Q: What does DFT (LDA) give for a bilayer of GaSe-type GaInS2 (S-Ga-In-S from the bottom) midway between AbbA BccB and AbbA CaaC stacking (sites lettered from the bottom, anions in capitals) (remark: not checked against measurements)?
A: The stacking energy relative to AbbA BccB is 18.33 meV per unit cell, the d_int (distance between the layers' facing atomic planes) is 3.049 angstrom and the electrostatic potential jump from the vacuum below to the vacuum above is -727.1 mV.